Calculated properties

W(110) on Ta3N5(110) (pseudobrookite structure) was studied in r2SCAN+rVV10 (remark: this method failed its lab check), where its separation work equals 2.84 J/m², its work of adhesion (limited to the metal's work of cohesion) equals 2.84 J/m² and its contact angle (CA) equals 106 degrees.
cubic SrTl (111) on top of hexagonal Ti2AlN (0001) was studied in r2SCAN+rVV10, where its ideal work of separation (W_sep) equals 2.64 J/m², its shortest distance across the interface equals 2.91 Å and its CPD equals -1.47 eV.
monoclinic NbSe3 (10-1) on top of orthorhombic CuSbS2 (001) was studied in r2SCAN+rVV10 (remark: this method failed a lab check: work of separation), where its ideal work of separation (W_sep) equals 0.33 J/m².
Within r2SCAN+rVV10, P31c Si3N4(10-10) on Fddd RuGa2(111) is found to have an ideal work of separation (W_sep) of 2.21 J/m², a shortest distance across the interface of 1.89 Å and an interfacial dipole of -0.06 eV.